Simulation summary

Q: What does PBEsol ΔSCF on r2SCAN+rVV10 geometries give for a Ge atom (in Cl2Ge; bonded to 2 Cl, and to Ta of the surface) of reacted GeCl4 (split into Cl2Ge (on Ta) and 2 × Cl (on Ta)) on clean c-TaN(100) with a distorted structure (0.65 nm⁻² coverage) (remark: not checked against measurements; the thin slab distorts; the surface is metastable, as it has a lower form; the slab is probably too thin, so it may be 0.4 eV off; a 3p hole stands in for the 3d one; other products may be lower)?
A: The core-level Ge 3d5/2 binding-energy shift (relative to Ge bonded to 4 Cl in gaseous GeCl4, after adding the adsorbate-free surface's work function) is -6.22 eV.